First-principles data

1. (001) ordered Sb2Se0.75S2.25 surface (P-1, #2), outermost layer Se, subsurface S, 2 Sb, 2 S and 2 S and, on the other side, outermost layer Se, subsurface S, 2 Sb, 2 S and Se: r²SCAN+rVV10 mean specific surface energy 0.23 J m⁻², directionally averaged mean tensile surface stress f 0.2 N/m
2. (001) BaZnGa2Si surface (Imm2, #44), outermost layer Ba, subsurface Si and, on the other side, outermost layer Ga, subsurface ZnGa: DFT-r2SCAN mean specific surface energy 0.93 J m⁻², directionally averaged mean tensile surface stress f 0.7 N/m
3. (101) LaPtGa2Ge surface (I4mm, #107), outermost layer a half layer of La, subsurface Ga: DFT-r2SCAN mean specific surface energy 1.25 J m⁻², directionally averaged mean tensile surface stress f 1.3 N/m
4. (10-10) YMgIn surface (P-62m, #189), outermost layer Mg, subsurface In and, on the other side, outermost layer YMgIn, subsurface Mg: DFT-r2SCAN mean specific surface energy 1.24 J m⁻², directionally averaged mean tensile surface stress f 0.6 N/m
5. (100) Sc2MgTi surface (P4/mmm, #123), outermost layer MgTi, subsurface 2 Sc and, on the other side, outermost layer 2 Sc, subsurface MgTi: DFT-r2SCAN mean specific surface energy 1.41 J m⁻², directionally averaged mean tensile surface stress f 1.0 N/m
6. (111) GdPt4In surface (F-43m, #216), outermost layer a half layer of In, subsurface Pt and, on the other side, outermost layer a half layer of In, subsurface 3 Pt: DFT-r2SCAN mean specific surface energy 1.41 J m⁻², directionally averaged mean tensile surface stress f 1.7 N/m
7. (001) Ca5MgIn4 surface (P4/mmm, #123), outermost layer Ca, subsurface In, Ca, In, Ca and In and, on the other side, outermost layer Mg, subsurface Ca: DFT-r2SCAN mean specific surface energy 0.68 J m⁻², directionally averaged mean tensile surface stress f 0.8 N/m
8. RuGa3 (P42/mnm), (001) surface, ending in half a plane of Ga over Ga and, on the other side, ending in half a plane of Ga over RuGa: DFT-r2SCAN mean specific surface energy 1.67 J m⁻², directionally averaged mean tensile surface stress f 0.8 N/m